First-principles data

1. o-hafnia in Pca2_1, orthorhombic, complex of silicon incorporated on the hafnium sublattice and the oxygen self-interstitial, in its lowest form at each charge: HSE06 (remark: not checked against measurements) transition level above valence band (0/-2) 2.32 eV, pressure coefficient of the transition level's height above the valence band (0/-2) 12 meV/GPa, pressure coefficient of the transition level's depth below the conduction band (0/-2) -4 meV/GPa
2. beta-silicon carbide, tungsten incorporated on the carbon sublattice: G0W0@r²SCAN + r²SCAN relaxation energies (remark: spin-orbit coupling matters here, and is left out; less sure for a partly filled d or f shell; a charge may not be stable; an unsure finite-size correction; not converged with the cell's size; not checked against measurements) transition level above valence band (+4/+2) -0.13 eV